Simulation summary

Task: estimate the revTPSS result for a Bi substitutional on Re in ReMoS₂Te₂ (Imm2, no. 44) (1/4 substitution).
Answer: density of states within about 0.4 eV of the Fermi level 0.437 states/eV per atom